First-principles data

According to r2SCAN+rVV10//rev-vdW-DF2, the reaction C2* → 2 C* on Ni(111) (remark: not checked against measurements) has a reaction energy with each species adsorbed separately of 0.66 eV.
According to r2SCAN+rVV10//rev-vdW-DF2, dissociation of adsorbed CH$_{3}$O into adsorbed CH$_{3}$ and an adsorbed O atom on Si-terminated PtSi(011) (axes b < a < c) (remark: not checked against measurements; the surface itself rearranges) has a reaction energy with each species adsorbed separately of -0.66 eV.
According to optB88-vdW//rev-vdW-DF2, scission of surface-bound COOH into surface-bound CO and OH on the Al/Sc termination of Al$_{3}$Sc(111) (remark: not checked against measurements) has a reaction energy with each species adsorbed separately of -1.18 eV.
At the r2SCAN+rVV10//rev-vdW-DF2 level, the surface reaction TaI$_{5}$* + SiCl$_{3}$* ⟶ TaI$_{4}$* + SiCl$_{3}$I* on the Si-terminated TaSi$_{2}$(10-12) slab (remark: this method puts whole depositions too far uphill) shows a reaction energy with each species adsorbed separately of -0.01 eV.
According to r2SCAN+rVV10//rev-vdW-DF2, Mo(PF)F$_{2}$(a) → Mo(PF)F(a) + F(a) on the Mo(110) facet (remark: this method puts whole depositions too far uphill) has a reaction energy with each species adsorbed separately of -0.34 eV.
At the RPBE//rev-vdW-DF2 level, surface decomposition of AlH$_{3}$* to AlH$_{2}$* + H* on the Al termination of θ-CuAl$_{2}$(001) (remark: this method puts whole depositions too far uphill) shows a reaction energy with each species adsorbed separately of 0.13 eV.
According to RPBE//rev-vdW-DF2, the fragmentation of cyclo[C(CH$_{2}$CH$_{3}$)(SiI$_{2}$)CHCHCHCH] into ethylcyclopentadienyl and SiI$_{2}$ (all species adsorbed) on the (011) plane of IrSi (Si termination, axes ordered b < a < c) (remark: not checked against measurements) has a reaction energy with each species adsorbed separately of -0.45 eV.
At the optB88-vdW//rev-vdW-DF2 level, the reaction Ir(acac)(CO)2* → Ir(acac)(CO)* + CO* on Ir(111) (acac: acetylacetonate) (remark: this method puts whole depositions too far uphill) shows a reaction energy with each species adsorbed separately of -0.08 eV.
According to optB88-vdW//r2SCAN+rVV10, the reaction Hf(MeCp)2Me(OMe) → C14H19HfO* + H* (by C-H scission; Hf(MeCp)2Me(OMe) = methoxo(methyl)bis(methylcyclopentadienyl)hafnium) at a full inhibitor layer of pyridine (bound by pyridine → C5H4N* + ½ H2; 4.7 per nm²), less one molecule per cell, on bare W(110) (1.48 nm² cell) (remark: not checked against measurements; a product has no bond to the surface, and might desorb; the reference layer relaxed to a lower form) has a reaction energy from the separated reactants to the adsorbed products of 0.13 eV.
At the RPBE//rev-vdW-DF2 level, scission of surface-bound Al(CH$_{3}$)$_{2}$ClF into surface-bound Al(CH$_{3}$)ClF and CH$_{3}$ on the Al/Ir termination of IrAl(110) (remark: this method puts whole depositions too far uphill) shows a reaction energy with each species adsorbed separately of -0.84 eV.
According to RPBE//rev-vdW-DF2, the reaction MoNI* → MoI* + N* on Mo/N-terminated β-Mo2N(001) (remark: this method puts whole depositions too far uphill) has a reaction energy with each species adsorbed separately of 0.82 eV.
At the RPBE//rev-vdW-DF2 level, scission of surface-bound Rh(PF$_{3}$)$_{2}$ into surface-bound Rh(PF$_{3}$) and PF$_{3}$ on the Al/Rh termination of RhAl(110) (remark: this method puts whole depositions too far uphill) shows a reaction energy with each species adsorbed separately of -0.01 eV.
At the ωB97M-V//r2SCAN+rVV10 level, the reaction MoO2Br2 → MoO2Br* + Br* on amorphous WO3 with 4.1 OH per nm² (a model of tungsten's native oxide) (1.46 nm² cell) (remark: not checked against measurements; a structure isn't fully relaxed; one patch of a glass that a learned potential made) shows a reaction energy from the separated reactants to the adsorbed products of -0.52 eV.
At the optB88-vdW//r2SCAN+rVV10 level, the reaction Ru(tmm)(CO)3 → Ru(tmm)(CO)2* + CO (Ru(tmm)(CO)3 = tricarbonyl(trimethylenemethane)ruthenium) at a full inhibitor layer of HCOOH (bound by HCOOH + OH* → CHO2* + H2O; 4.1 per nm²) on non-crystalline SiO$_{2}$ with 4.1 surface OH groups per square nanometer (slab cell with a surface area of 1.45 nm²) (remark: not checked against measurements; one patch of a glass that a learned potential made; the slab has a lower form) shows a reaction energy from the separated reactants to the adsorbed products of 0.95 eV.
According to optB88-vdW//r2SCAN+rVV10, the reaction AlMe3 → AlMe2* + Me* (AlMe3 = trimethylaluminium) at a full inhibitor layer of bis(dimethylamino)dimethylsilane (bound by SiMe2(NMe2)2 → SiC6H17N2* + ½ H2; 1.9 per nm²), less one molecule per cell, on bare Ru(0001) (1.57 nm² cell) (remark: not checked against measurements) has a reaction energy from the separated reactants to the adsorbed products of -1.96 eV.
At the HSE06-D3(BJ)//r2SCAN+rVV10 level, the reaction Cl* + H* → HCl(g) (recombinative desorption) at neighbouring atoms of two dimers in one row (Si-Cl and Si-H) on otherwise clean silicon(001)-2×1 with one phosphorus atom in the nearest like top site not bonded to the site (lateral cell area of 2.36 nm²) (remark: not checked against measurements) shows a reaction energy to the separated products of 2.74 eV.
At the RPBE//rev-vdW-DF2 level, the reaction Ti(CH3CH(CH3)O)2* → Ti(CH3CH(CH3)O)* + CH3CH(CH3)O* on Al-terminated γ-TiAl(110) (remark: this method puts whole depositions too far uphill; may include the slab's own magnetism) shows a reaction energy with each species adsorbed separately of 0.80 eV.
According to HSE06-D3(BJ)//r2SCAN+rVV10 with a ωB97M-V cluster correction, the reaction F* + H* → HF(g) (recombinative desorption) at an atom of a step's edge and the lower terrace's nearest (Si-F and C-H) on otherwise hydrogen-terminated 4H-SiC(000-1) surface with steps one bilayer high (lateral cell area of 2.62 nm²) (remark: not checked against measurements; a state with two lone dangling bonds may have a lower, spin-polarized form) has a ΔE$_{r}$ to the adsorbed product state, prior to desorption of 4.79 eV.
According to RPBE//r2SCAN+rVV10, the reaction O-H* + O-Ti(NMe2)3* → (O)2Ti(NMe2)2* + HNMe2 (later ligand exchange; following O-H* + Ti(NMe2)4 → O-Ti(NMe2)3* + HNMe2; the grafted Ti is bonded to one O of the surface) on hydroxylated anatase TiO2(001), with 4.7 terminal OH per nm² (1.28 nm² cell) (remark: not checked against measurements; may be largely strain) has a reaction energy to the separated products of -0.59 eV, a ΔE$_{r}$ to the adsorbed product state, prior to desorption of 0.01 eV and an E$_{des}$ of the gaseous product of -0.60 eV.
According to rev-vdW-DF2//r2SCAN+rVV10, the reaction O-H* + HfCpCl3 → O-Hf(C5H5)Cl2* + HCl (HfCpCl3 = trichloro(cyclopentadienyl)hafnium) on amorphous HfO2 with 6.7 OH per nm² (1.19 nm² cell) (remark: not checked against measurements; one patch of a glass that a learned potential made) has a ΔE$_{rxn}$ (separated reactants → separated products) of -0.85 eV.
At the optB88-vdW//rev-vdW-DF2 level, HN(CH$_{3}$)$_{2}$* → N(CH$_{3}$)$_{2}$* + H* on the Si-terminated CoSi$_{2}$(111) surface (remark: not checked against measurements) shows a reaction energy with each species adsorbed separately of -0.01 eV.
According to rev-vdW-DF2, the loss of one H atom from surface-bound Ti(CH$_{3}$CH(CH$_{2}$)CH$_{3}$)Cl$_{3}$ yielding Ti(CH$_{3}$C(CH$_{2}$)CH$_{3}$)Cl$_{3}$ and H adsorbates on aluminum-terminated Al$_{3}$Ti(110) (remark: this method puts whole depositions too far uphill) has a reaction energy with each species adsorbed separately of 0.44 eV.
At the HSE06-D3(BJ)//r2SCAN+rVV10 level, the reaction NH2* + toluidine → C7H8N* + NH3 (toluidine = p-toluidine) on amorphous Si$_{3}$N$_{4}$ with 4.3×10¹⁴ cm⁻² NH$_{2}$ and 4.3×10¹⁴ cm⁻² NH (slab cell with a surface area of 1.16 nm²) (remark: not checked against measurements; its edge-sharing tetrahedra may be unusually reactive; one patch of a glass that a learned potential made; the slab has a lower form) shows a reaction energy from the separated reactants to the adsorbed products of -0.86 eV, a ΔE$_{rxn}$ (separated reactants → separated products) of -0.35 eV and a product desorption energy of 0.51 eV.
According to RPBE//rev-vdW-DF2, the reaction CCCC* → CCC* + C* on Si-terminated C54-TiSi$_{2}$(111) (remark: not checked against measurements; the surface itself rearranges) has a reaction energy with each species adsorbed separately of -0.28 eV.
At the r2SCAN+rVV10//rev-vdW-DF2 level, the dissociation CoCl* → Co* + Cl* on Co/Si-terminated CoSi(100) (remark: this method puts whole depositions too far uphill; the energy of spin polarization is rev-vdW-DF2's; the slab's lower magnetic state isn't used) shows a reaction energy with each species adsorbed separately of 0.90 eV.
According to r2SCAN+rVV10//rev-vdW-DF2, the reaction MoOCl4* + Si* → MoOCl3* + SiCl* on Si-terminated Mo3Si(110) (remark: this method puts whole depositions too far uphill) has a reaction energy with each species adsorbed separately of -0.37 eV.
According to rev-vdW-DF2//r2SCAN+rVV10, the reaction Cl* + GeH4 → H* + GeH3Cl on Si(100)-(2×1) with Cl-Si-Si-Cl surface dimers (one Cl per dimer atom) (slab cell with a surface area of 1.18 nm²) (remark: not checked against measurements) has a reaction energy from the separated reactants to the adsorbed products of 0.28 eV and a ΔE$_{rxn}$ (separated reactants → separated products) of 0.24 eV.
According to rev-vdW-DF2, the reaction cyclo[C(CHCH)CHCHCHCH]* + O* → cyclo[C(CHC)CHCHCHCH]* + OH* on Co(0001) (remark: not checked against measurements) has a reaction energy with each species adsorbed separately of 0.26 eV.
At the r2SCAN+rVV10 level, the reaction O-H* + HfCl4 → O-HfCl3* + HCl at a full inhibitor layer of acetic acid (bound by AcOH + OH* → C2H3O2* + H2O; 3.9 per nm²), less one molecule per cell, on non-crystalline Ta$_{2}$O$_{5}$ with 4.7 surface OH groups per square nanometer (slab cell with a surface area of 1.27 nm²) (remark: not checked against measurements; one patch of a glass that a learned potential made; other bonds change too; the slab has a lower form) shows a reaction energy from the separated reactants to the adsorbed products of -1.82 eV and a ΔE$_{rxn}$ (separated reactants → separated products) of -1.36 eV.
At the optB88-vdW//rev-vdW-DF2 level, the reaction Mo(CO)6* → Mo(CO)5* + CO* on Si-terminated tetragonal MoSi2(112) precovered with 15.7 Si per nm² (lateral cell area: 1.65 nm²) (remark: this method puts whole depositions too far uphill; the surface itself rearranges; the layer rearranges into a lower form than its reference; the search may have missed a lower arrangement of the layer; the layer is metastable) shows a reaction energy with each species adsorbed separately of -0.41 eV.
According to HSE06-D3(BJ)//r2SCAN+rVV10, the reaction Ru(tmm)(CO)3 → Ru(tmm)(CO)2* + CO (Ru(tmm)(CO)3 = tricarbonyl(trimethylenemethane)ruthenium) on non-crystalline InGaZnO$_{4}$ with 6.9 surface OH groups per square nanometer (slab cell with a surface area of 1.16 nm²) (remark: not checked against measurements; one patch of a glass that a learned potential made; the slab has a lower form) has a reaction energy from the separated reactants to the adsorbed products of 0.26 eV, a ΔE$_{rxn}$ (separated reactants → separated products) of 0.39 eV and a product desorption energy of 0.13 eV.
At the RPBE//rev-vdW-DF2 level, the reaction SiI* + H* → HI* + Si* on Ni-terminated δ-Ni2Si(100) (axes b < a < c) (remark: not checked against measurements; a bond is so stretched that an adsorbate may be little more than its pieces; the surface itself rearranges) shows a reaction energy with each species adsorbed separately of 0.70 eV.